Calculated properties

Crystal & Symmetry & System & Functional & Remark & Result \\
\hline
reactant complex of the gas-phase protolysis Ti(N(CH3)2)4 + HCOOH → Ti(N(CH3)2)3(HCOO) + HN(CH3)2 & - & multiplicity: singlet & PW6B95-D3(BJ)//ωB97X-D3(BJ) & not checked against measurements & enthalpy at 298 K with respect to the infinitely separated reactants -46.9 kJ mol⁻¹ \\
an isolated pair of neutral Cu and Xe atoms & - & lowest electronic state found, relative to the separate atoms & scalar-relativistic MP2 & not checked against measurements & interaction energy ΔE$_{int}$ at 1.3 Å 42.65 eV; interaction energy ΔE$_{int}$ at 1.4 Å 27.68 eV; interaction energy ΔE$_{int}$ at 1.5 Å 17.89 eV; interaction energy ΔE$_{int}$ at 1.6 Å 11.45 eV; interaction energy ΔE$_{int}$ at 1.8 Å 4.494 eV; interaction energy ΔE$_{int}$ at 2 Å 1.662 eV \\
bare TiN(100) versus amorphous SiO2 with 4.1 OH per nm² & - & initial uptake of bis(ethylbenzene)molybdenum after the inhibitor trimethoxy(propyl)silane (100 Pa; a full layer wherever it stays), precursor at 10 Pa & transition-state theory on optB88-vdW//r²SCAN+rVV10 (no better than guessing on published processes) & r2SCAN+rVV10 missed its lab check on sticking probabilities; first steps on ideal surfaces, not a film's selectivity; one patch of a glass that a learned potential made; the slab has a lower form; this approach missed its lab check on selectivity; uptake on SiO2 is rough; uptake on TiN(100) may be too high & log10(rate on TiN(100) / rate on SiO$_2$) at 250 °C 20.6; log10(rate on TiN(100) / rate on SiO$_2$) at 350 °C 17.3 \\
monoclinic ordered Hf$_{0.5}$Zr$_{0.5}$O$_2$ & No. 7 & zirconium–oxygen divacancy, polar orthorhombic phase, Hf and Zr in alternate (001) planes, charge -3, spin 1/2, on the O site with 1 Hf and 2 Zr at a mean 2.11 Å, about C1 symmetry, nucleus: O with 2 Hf at 2.13 to 2.22 Å and 2 Zr at 2.13 to 2.26 Å, 5.59 Å from the atom with the most spin & PBEsol on HSE06 geometries & - & ¹⁷O isotropic hyperfine coupling constant -13.9 MHz; b(¹⁷O) in A∥ = a + 2b -0.99 MHz; ¹⁷O quadrupole coupling constant -1.41 MHz; spin density integrated over the atom's Voronoi cell 0.011 electrons \\
aqueous conversion of [Zn(C2H4NO2)(OH)(H2O)3] (octahedral, singlet, ligand bound by 1 amine N and 1 carboxyl O) to [Zn(C2H4NO2)(OH)(H2O)2] (trigonal bipyramidal, singlet, ligand bound by 1 amine N and 1 carboxyl O) & - & balanced by liquid water; ligand, in any protonation state: glycinate & PBE0-D3(BJ)/SMD//B3LYP-D4 with no outer waters & not checked against measurements & standard Gibbs energy change (ΔG°, 25 °C) -14.4 kJ mol⁻¹ \\
O vacancy decorated with 2 H atoms near the amorphous Al$_2$O$_3$/amorphous SiO$_2$ interface & - & 0.6 Å from interface 1 on the amorphous Al$_2$O$_3$ side & DFT-HSE06 & one site in one model; a lower structure may be missing; the passivant doesn't stay bonded at the defect; includes a wider rearrangement of the stack; an unsure charge correction; its depth differs with its charge; not checked against measurements & passivation energy gain relative to 2 free H atoms (positive = bound), for the Fermi level at E$_V$ in a-Al$_2$O$_3$ 9.43 eV \\
bare, unpassivated (110) NiAl & - & Si atom (bonded to H and 3 C) of intact adsorbed SiHMe3, coverage 1.08 × 10¹⁴ cm⁻² & RPBE ΔSCF on r²SCAN+rVV10 geometries & not checked against measurements & core-level Si 2p3/2 binding-energy shift (relative to Si bonded to H and 3 C in gaseous SiHMe3, after adding the adsorbate-free surface's work function) -1.12 eV \\
a (110) superlattice of rutile TiO2 and ZrO2 & - & 1 and 3 cation planes in turn, stress-free, space group Pm & HSE06 on r²SCAN+rVV10 geometries & not checked against measurements & theoretical E$_g$ 4.2 eV \\
In-Ga-O in the amorphous phase (In:Ga at. ratio 1:1) & - & O atom (bonded to 2 In and 2 Ga; 3.34 Å from the defect) at an O vacancy (charge 0; the missing O was bonded to 3 In and 1 Ga; nearest metals Ga at 1.8 Å, In at 1.8 Å, In at 2.2 Å, In at 2.5 Å and Ga at 3.3 Å) & DFT-r2SCAN & not checked against measurements; a learned potential made the glass; with the core hole its sign may differ & initial-state O 1s core-level binding energy shift relative to the O average in the defect-free film -0.35 eV; initial-state ΔBE(O 1s) vs. the same atom without the defect -0.14 eV \\
the reaction CH3CH* → CH3* + CH* on Si-terminated ZrSi2(021) (axes c < a < b) & - & - & rev-vdW-DF2 & not checked against measurements & ΔE$_{rxn}$ (species adsorbed separately) -0.85 eV \\
amorphous SiO$_2$ with a surface OH density of 4.1 nm⁻² & - & C atom (in a molecule with no bond to the surface; bonded to 2 H, C and P) of intact adsorbed BuPO3H2, coverage 0.69 × 10¹⁴ cm⁻² & PBEsol ΔSCF on r²SCAN+rVV10 geometries & not checked against measurements; one small patch, and a learned potential made the glass; the surface is metastable, as it has a lower form & core-level C 1s binding-energy shift (relative to C bonded to 2 H, C and P in gaseous BuPO3H2) -0.46 eV \\
C adlayer on the Ir(211) surface & - & 1.09 nm² of surface per periodic cell & RPBE//rev-vdW-DF2 & lies above a mixture of thinner and denser layers in rev-vdW-DF2 & mean energy of formation per adsorbate from CH$_4$(g) and H$_2$(g) at 6.4 per nm² 2.03 eV \\
hexagonal TaSi$_2$ & No. 180 & bound F–vacancy pair, with the vacancy on the Si site,, 1 Si and 1 Ta around the fluorine atom & r²SCAN+rVV10 on rescaled r²SCAN geometries & not checked against measurements & ZPE-uncorrected E$_{bind}$(F_i–vacancy) with attraction taken as positive 2.81 eV; F–vacancy binding energy (relative to interstitial F, positive for attraction, with r2SCAN ZPE correction) 2.83 eV \\
isolated neutral Ar–Ru atom pair & - & lowest-energy state found, zero impact parameter, as a function of c.m. collision energy & scalar-relativistic ωB97M-V & not checked against measurements & minimum interatomic separation R$_{min}$ in a collision at 1 eV 2.161 Å; minimum interatomic separation R$_{min}$ in a collision at 3 eV 1.870 Å; minimum interatomic separation R$_{min}$ in a collision at 10 eV 1.590 Å; minimum interatomic separation R$_{min}$ in a collision at 30 eV 1.318 Å; minimum interatomic separation R$_{min}$ in a collision at 100 eV 1.030 Å; minimum interatomic separation R$_{min}$ in a collision at 300 eV 0.802 Å \\
isolated neutral V–Fe atom pair & - & state: lowest found, energy reference: free atoms & scalar-relativistic LDA & not checked against measurements & interaction energy ΔE$_{int}$ at 1.1 Å 21.92 eV; interaction energy ΔE$_{int}$ at 1.2 Å 8.445 eV; interaction energy ΔE$_{int}$ at 1.3 Å 0.986 eV; interaction energy ΔE$_{int}$ at 1.4 Å -2.832 eV; interaction energy ΔE$_{int}$ at 1.5 Å -4.543 eV; interaction energy ΔE$_{int}$ at 1.6 Å -5.095 eV \\
reaction SiN(C(CH3)(NCH(CH3)2))(CH(CH3)2)* → iPr-amd* + Si* on Co/Si-terminated CoSi(100) & - & iPr-amd: N,N'-diisopropylacetamidinate & harmonic transition-state theory on rev-vdW-DF2 & this method missed its lab check on barriers; no saddle, as the path falls straight to the products & 200 °C forward rate constant, log10(k/s⁻¹) 11.2; 300 °C forward rate constant, log10(k/s⁻¹) 11.3; 400 °C forward rate constant, log10(k/s⁻¹) 11.4; log10 of the reverse rate constant in s⁻¹ at 300 °C, per site at unit coverages 7.0 \\
LiF(100) & - & top Li atom (originally bonded to 5 F) carrying 1 NH3, 1.18 nm² cell & r²SCAN+rVV10 & - & Bader charge of the Li atom 0.91 e; total Bader charge of the ligands 0.01 e; Li atom outward displacement 0.24 Å; smallest bond length linking the lithium atom to the surface 1.99 Å; number of surface bonds retained by the Li atom 5 \\
amorphous InGaZnO4 of low density (4.75 g/cm³) & - & O atom (bonded to 3 In and 1 Zn; 3.75 Å from the defect) at an O vacancy holding one H (charge +1; as H on metal; the missing O was bonded to 1 In, 1 Ga and 2 Zn; nearest metals Zn at 1.7 Å, Zn at 1.9 Å, Ga at 2.2 Å, In at 2.5 Å and Zn at 3.1 Å) & DFT-r2SCAN & such values missed their lab check; a learned potential made the glass; the sign means little, as η is near 1 & ¹⁷O quadrupolar coupling constant C_Q -2.77 MHz; η (EFG) 0.96 \\
gas-phase reaction Y(tBu)Cl2 → YCl2 + tBu & - & - & PBE0-D3(BJ) & not checked against measurements & bond dissociation enthalpy (BDE) at 298 K 232.0 kJ mol⁻¹; reaction entropy at 298 K and 1 bar 177 J/(mol K) \\
gaseous IrCp(cod)⁻ & - & doublet, anion of: (1,5-cyclooctadiene)(cyclopentadienyl)iridium & ωB97X-D3(BJ) & the ion is at best metastable & ZPVE 7.183 eV \\
ZrO$_2$:Y (Pca2₁, 6.25% cation-site substitution, 1.56% of O sites vacant for charge balance) & - & single-domain (111) epitaxial film at -2% in-plane biaxial strain, single Zr$_{30}$Y$_2$O$_{63}$ SQS, 1 ∥ long axis, 3 ∥ polarization defined relative to the fluorite phase & DFT-r2SCAN & not checked against measurements & e$_{33}$ -1.71 C/m²; e$_{31}$ -0.91 C/m²; e$_{32}$ -1.89 C/m²; e$_{15}$ -0.10 C/m²; e$_{24}$ 0.80 C/m² \\
yuanjiangite (SnAu) & - & - & r²SCAN+SOC & not checked against measurements & areal ballistic conductance for transport normal to the (0001) plane 0.638 ×10¹⁵ S/m²; areal ballistic conductance for transport normal to the (10-10) plane 0.680 ×10¹⁵ S/m²; areal ballistic conductance for transport normal to the (11-20) plane 0.693 ×10¹⁵ S/m²; areal ballistic conductance for transport normal to the (10-11) plane 0.651 ×10¹⁵ S/m²; ballistic conductance per area, mean over all planes 0.653 ×10¹⁵ S/m² \\
dissociation of MoOFCl into MoOF and Cl in the gas phase & - & - & r²SCAN-D4//ωB97X-D3(BJ) & not checked against measurements & 0 K bond dissociation energy 4.40 eV \\
diamond cubic Si & - & H interstitial paired with a C substitutional, charge +1, atom: Si with 1 C at 1.98 Å and 3 Si at 2.36 to 2.41 Å, 2.0 Å from the defect & PBEsol ΔSCF on r²SCAN geometries & such values missed their lab check; one k-point can split like atoms by about 0.3 eV; the frozen core may make Si's shifts 10 to 20% too large; less sure, as charge may have moved towards the hole & Si 2p binding energy shift with respect to the pristine bulk 0.73 eV \\
tetragonal (P42/nmc) Hf0.5Zr0.5O2 with Sc on 12.5% of the cation sites and compensating vacancies on 3.12% of the O sites & - & clamped to the polar phase's (111) plane at -2% biaxial strain, in its own lowest orientation, one quasi-random Hf14Zr14Sc4O62 cell & r²SCAN+rVV10 & - & volumetric mass density 7.862 g/cc; ω$_{eff}$ of the polar phonons 236 cm^-1 \\
In-Ga-O in the amorphous phase (In:Ga at. ratio 2:1) & - & O atom (bonded to 3 In; 3.02 Å from the defect) at interstitial H (charge -1; as H on metal; nearest metals In at 1.9 Å, Ga at 2.4 Å, In at 2.6 Å, Ga at 2.9 Å and In at 3.0 Å) & DFT-r2SCAN & not checked against measurements; a learned potential made the glass; usually not the lowest form at this charge; without the cell's charged background, about 0.2 eV higher per unit of positive charge; with the core hole its sign may differ & initial-state O 1s core-level binding energy shift relative to the O average in the defect-free film -0.59 eV; initial-state ΔBE(O 1s) vs. the same atom without the defect -0.18 eV \\
gas-phase elimination of an atomic fluorine anion from C$_2$F$_5$I⁻ to leave CF$_3$CFI & - & parent molecule: pentafluoroiodoethane & ωB97M-V//ωB97X-D3(BJ) & not checked against measurements & 0 K dissociation energy 2.94 eV \\
an O vacancy near the interface of SiO2 on Si0.75Ge0.25(001) strained to Si & - & 0.9 Å into the Si0.75Ge0.25 from interface 1, total charge 0, reaction: Si-Si + H2 → Si-H + H-Si & HISS & one path at one site in one model; the reactants have a lower arrangement; not checked against measurements & forward activation energy 1.58 eV; ΔE$_{rxn}$ -0.75 eV \\
interface-adjacent O vacancy for o-Hf$_{0.5}$Zr$_{0.5}$O$_2$(100) on a-SiO$_2$ & - & 1.8 Å into the amorphous SiO2 from interface 1, total charge 0, reaction: Si-Si + H2 → Si-H + H-Si & RPBE + transition-state theory with a kT/h prefactor & one path at one site in one model; not checked against measurements & common logarithm of the forward rate coefficient in s⁻¹, with zero-point correction, at 125 °C -18.3; common logarithm of the forward rate coefficient in s⁻¹, with zero-point correction, at 400 °C -5.3 \\
splitting of chemisorbed CH$_2$CH into adsorbed C$_2$H$_2$ and a hydrogen adatom on Si-terminated NiSi$_2$(111) & - & - & harmonic transition-state theory on optB88-vdW//rev-vdW-DF2 & the same calculation in rev-vdW-DF2 missed its lab check on barriers & 200 °C forward rate constant, log10(k/s⁻¹) -1.8; 300 °C forward rate constant, log10(k/s⁻¹) 0.6; 400 °C forward rate constant, log10(k/s⁻¹) 2.3; log10 of the reverse rate constant in s⁻¹ at 300 °C, per site at unit coverages 4.8 \\
Al atom adsorbed on Al-terminated D022-Al$_3$Ti(001) & - & non-reconstructed surface, lowest-γ termination & DFT-r2SCAN & this method missed its lab check on pure metals' adatoms; uses lower magnetic states in which it wasn't relaxed & hopping barrier 0.76 eV; Arrhenius activation energy for diffusion (formation + migration), stoichiometric material at 300 °C 1.23 eV \\
Ir3Ge7 & Im-3m & r2SCAN structure & DFT-HSE06 & its Fermi surface is small, so slight doping could change this greatly & resistivity–mean free path product, constant-λ approximation 428 ×10⁻¹⁶ Ω m² \\